Simulation summary

When a Zn atom (bonded to 5 O; to 4 O without the defect; 3.80 Å from the defect) at interstitial H (charge -1; as a hydroxyl; nearest metals In at 2.5 Å, In at 2.6 Å, In at 2.6 Å, In at 2.7 Å and Zn at 3.4 Å) in amorphous oxide with a metal composition of In:Ga:Zn = 5:1:3 is calculated with r²SCAN (remark: such values missed their lab check; a learned potential made the glass; it may ionize in a larger cell; metals trap two of the electrons, and in HSE06 such forms are almost never as stable as charge +1; includes a lasting rearrangement of the glass), the quadrupole coupling C_Q of ⁶⁷Zn is 11.7 MHz and the field-gradient asymmetry η is 0.84.
We ran r²SCAN with semicore states on a Zn atom (bonded to 4 O at 1.92 to 2.13 Å) in amorphous InGaZnO4 (defect-free, quenched sample 8) (remark: such values missed their lab check; a learned potential made the glass) and found that its quadrupole coupling C_Q of ⁶⁷Zn is 32.0 MHz.
We ran r²SCAN on a Zn atom (bonded to 5 O; 3.41 Å from the defect) at an O vacancy (charge 0; the missing O was bonded to 2 In and 1 Ga; nearest metals Ga at 1.4 Å, In at 1.8 Å, In at 2.3 Å, Zn at 2.7 Å and Zn at 3.4 Å) in amorphous oxide with a metal composition of In:Ga:Zn = 4:2:3 (remark: such values missed their lab check; a learned potential made the glass) and found that its quadrupole coupling C_Q of ⁶⁷Zn is 19.2 MHz and its field-gradient asymmetry η is 0.60.
We ran LAK on r²SCAN geometries on a Zn atom (bonded to 6 O at 2.04 to 2.25 Å) in amorphous oxide with a metal composition of In:Ga:Zn = 1:1:2 (sample 3, generated by quenching, no defect introduced) (remark: such values missed their lab check; a learned potential made the glass) and found that its quadrupole coupling C_Q of ⁶⁷Zn is 9.0 MHz.
When a Zn atom (bonded to 5 O; 2.42 Å from the defect) at interstitial H (charge +1; as a hydroxyl; nearest metals Zn at 2.4 Å, Zn at 2.5 Å, Zn at 2.7 Å, Ga at 2.9 Å and In at 2.9 Å) in amorphous oxide with a metal composition of In:Ga:Zn = 1:3:6 is calculated with HSE06 on r²SCAN geometries (remark: such values missed their lab check; a learned potential made the glass), the quadrupole coupling C_Q of ⁶⁷Zn is -22.3 MHz.
When a Zn atom (bonded to 5 O at 1.93 to 2.38 Å) in amorphous oxide with a metal composition of In:Ga:Zn = 1:3:2 (sample 3, generated by quenching, no defect introduced) is calculated with LAK on r²SCAN geometries (remark: such values missed their lab check; a learned potential made the glass), the quadrupole coupling C_Q of ⁶⁷Zn is 17.3 MHz.
When a Zn atom (bonded to 5 O; 2.95 Å from the defect) at interstitial H (charge -1; as a hydroxyl; nearest metals Zn at 2.5 Å, In at 2.7 Å, In at 2.8 Å, Ga at 2.9 Å and Zn at 2.9 Å) in amorphous oxide with a metal composition of In:Ga:Zn = 2:2:1 is calculated with r²SCAN (remark: such values missed their lab check; a learned potential made the glass; it may ionize in a larger cell; metals trap two of the electrons, and in HSE06 such forms are almost never as stable as charge +1; includes a lasting rearrangement of the glass), the quadrupole coupling C_Q of ⁶⁷Zn is -26.4 MHz and the field-gradient asymmetry η is 0.64.
We ran HSE06 on r²SCAN geometries on a Zn atom (bonded to 4 O at 1.93 to 2.09 Å) in amorphous oxide with a metal composition of In:Ga:Zn = 2:1:1 (sample 2, generated by quenching, no defect introduced) (remark: such values missed their lab check; a learned potential made the glass) and found that its quadrupole coupling C_Q of ⁶⁷Zn is 16.2 MHz.
When a Zn atom (bonded to 4 O; 3.43 Å from the defect) at an O vacancy (charge 0; the missing O was bonded to 2 In and 2 Zn; nearest metals Zn at 1.6 Å, In at 2.0 Å, Zn at 2.1 Å, In at 2.3 Å and Zn at 3.4 Å) in amorphous InZnO_x (In/Zn = 1/1) is calculated with HSE06 on r²SCAN geometries (remark: such values missed their lab check; a learned potential made the glass; it may ionize in a larger cell), the quadrupole coupling C_Q of ⁶⁷Zn is 22.9 MHz.
We ran HSE06 on r²SCAN geometries on a Zn atom (bonded to 3 O; 3.86 Å from the defect) at an O vacancy holding one H (charge -1; as H on metal; the missing O was bonded to 4 Zn; nearest metals Zn at 1.7 Å, Zn at 2.1 Å, Zn at 2.2 Å, Zn at 2.7 Å and Ga at 3.1 Å) in amorphous GaZnO_x (Ga/Zn = 1/5) (remark: such values missed their lab check; a learned potential made the glass; it may ionize in a larger cell; metals trap two of the electrons, and in HSE06 such forms are almost never as stable as charge +1) and found that its quadrupole coupling C_Q of ⁶⁷Zn is 46.6 MHz.
When a Zn atom (bonded to 4 O; 3.72 Å from the defect) at an O vacancy holding one H (charge -1; as H on metal; the missing O was bonded to 1 In and 3 Zn; nearest metals Zn at 1.5 Å, Zn at 1.8 Å, In at 2.0 Å, Zn at 2.5 Å and Zn at 3.1 Å) in amorphous InZnO_x (In/Zn = 1/3) is calculated with r²SCAN (remark: such values missed their lab check; a learned potential made the glass; it may ionize in a larger cell; metals trap two of the electrons, and in HSE06 such forms are almost never as stable as charge +1), the quadrupole coupling C_Q of ⁶⁷Zn is -12.3 MHz and the field-gradient asymmetry η is 0.80.
We ran LAK on r²SCAN geometries on a Zn atom (bonded to 4 O at 1.93 to 2.00 Å) in amorphous In-Ga-Zn oxide (In:Ga:Zn = 1:1:4) (defect-free, quenched sample 1) (remark: such values missed their lab check; a learned potential made the glass) and found that its quadrupole coupling C_Q of ⁶⁷Zn is 14.5 MHz.
When a Zn atom (bonded to 4 O; 3.99 Å from the defect) at an O vacancy holding two H (charge +2; as one H on metal and a hydroxyl; the missing O was bonded to 2 In and 1 Zn; nearest metals In at 1.9 Å, Zn at 2.3 Å, In at 2.6 Å, Ga at 2.9 Å and Ga at 3.3 Å) in amorphous oxide with a metal composition of In:Ga:Zn = 3:2:1 is calculated with LAK on r²SCAN geometries (remark: such values missed their lab check; a learned potential made the glass), the quadrupole coupling C_Q of ⁶⁷Zn is 26.6 MHz.
We ran LAK on r²SCAN geometries on a Zn atom (bonded to 4 O; 3.95 Å from the defect) at an O vacancy holding one H (charge +1; as H on metal; the missing O was bonded to 3 In; nearest metals In at 2.0 Å, In at 2.3 Å, In at 2.5 Å, Zn at 3.6 Å and In at 3.7 Å) in amorphous oxide with a metal composition of In:Ga:Zn = 3:1:2 (remark: such values missed their lab check; a learned potential made the glass) and found that its quadrupole coupling C_Q of ⁶⁷Zn is 21.4 MHz.
We ran LAK on r²SCAN geometries on a Zn atom (bonded to 4 O at 1.91 to 2.13 Å) in amorphous InZnO_x (In/Zn = 2/1) (sample 2, generated by quenching, no defect introduced) (remark: such values missed their lab check; a learned potential made the glass) and found that its quadrupole coupling C_Q of ⁶⁷Zn is 25.4 MHz.
When a Zn atom (bonded to 4 O at 2.00 to 2.03 Å) in amorphous oxide with a metal composition of In:Ga:Zn = 3:1:1 (sample 2, generated by quenching, no defect introduced) is calculated with r²SCAN with semicore states (remark: such values missed their lab check; a learned potential made the glass; the sign means little, as η is near 1), the quadrupole coupling C_Q of ⁶⁷Zn is 13.3 MHz.
We ran LAK on r²SCAN geometries on a Zn atom (bonded to 4 O; 3.66 Å from the defect) at interstitial H (charge +1; as a hydroxyl; nearest metals Zn at 2.2 Å, In at 2.5 Å, In at 2.6 Å, In at 2.7 Å and In at 2.9 Å) in amorphous oxide with a metal composition of In:Ga:Zn = 10:1:1 (remark: such values missed their lab check; a learned potential made the glass) and found that its quadrupole coupling C_Q of ⁶⁷Zn is -21.8 MHz.
When a Zn atom (bonded to 4 O; 3.45 Å from the defect) at an O vacancy holding two H (charge +2; as one H on metal and a hydroxyl; the missing O was bonded to 2 In and 2 Zn; nearest metals Zn at 1.9 Å, In at 2.0 Å, In at 2.3 Å, Zn at 3.0 Å and Zn at 3.5 Å) in amorphous InZnO_x (In/Zn = 1/2) is calculated with LAK on r²SCAN geometries (remark: such values missed their lab check; a learned potential made the glass), the quadrupole coupling C_Q of ⁶⁷Zn is -26.9 MHz.
When a Zn atom (bonded to 3 O; to 4 O without the defect; 3.56 Å from the defect) at an O vacancy holding one H (charge -1; as H on metal; the missing O was bonded to 4 Zn; nearest metals Zn at 1.8 Å, Zn at 1.9 Å, Zn at 2.1 Å, Zn at 2.7 Å and Zn at 3.1 Å) in amorphous InZnO_x (In/Zn = 1/5) is calculated with HSE06 on r²SCAN geometries (remark: such values missed their lab check; a learned potential made the glass; it may ionize in a larger cell; metals trap two of the electrons, and in HSE06 such forms are almost never as stable as charge +1), the quadrupole coupling C_Q of ⁶⁷Zn is 44.1 MHz.
We ran LAK on r²SCAN geometries on a Zn atom (bonded to 4 O; 3.97 Å from the defect) at interstitial H (charge +1; as a hydroxyl; nearest metals Zn at 2.4 Å, Zn at 2.5 Å, In at 2.8 Å, Ga at 3.0 Å and In at 3.1 Å) in amorphous oxide with a metal composition of In:Ga:Zn = 2:1:2 (remark: such values missed their lab check; a learned potential made the glass; the sign means little, as η is near 1) and found that its quadrupole coupling C_Q of ⁶⁷Zn is -27.9 MHz.
When a Zn atom (bonded to 4 O; 3.83 Å from the defect) at interstitial H (charge -1; as H on metal; nearest metals Ga at 1.7 Å, Zn at 2.0 Å, Zn at 2.4 Å, Zn at 2.8 Å and Zn at 3.2 Å) in amorphous oxide with a metal composition of In:Ga:Zn = 2:1:3 is calculated with HSE06 on r²SCAN geometries (remark: such values missed their lab check; a learned potential made the glass; usually not the lowest form at this charge), the quadrupole coupling C_Q of ⁶⁷Zn is 10.1 MHz.
We ran HSE06 on r²SCAN geometries on a Zn atom (bonded to 5 O; 3.77 Å from the defect) at an O vacancy (charge +2; the missing O was bonded to 1 In and 3 Zn; nearest metals Zn at 1.8 Å, Zn at 2.4 Å, Zn at 2.5 Å, Zn at 2.9 Å and In at 3.2 Å) in amorphous oxide with a metal composition of In:Ga:Zn = 5:1:6 (remark: such values missed their lab check; a learned potential made the glass; the sign means little, as η is near 1) and found that its quadrupole coupling C_Q of ⁶⁷Zn is 8.6 MHz.
When a Zn atom (bonded to 4 O; 3.34 Å from the defect) at an O vacancy holding one H (charge +1; as H on metal; the missing O was bonded to 3 Ga; nearest metals Ga at 1.9 Å, Ga at 2.4 Å, Ga at 2.6 Å, Ga at 3.0 Å and Zn at 3.3 Å) in amorphous GaZnO_x (Ga/Zn = 2/1) is calculated with LAK on r²SCAN geometries (remark: such values missed their lab check; a learned potential made the glass; includes a lasting rearrangement of the glass), the quadrupole coupling C_Q of ⁶⁷Zn is -23.6 MHz.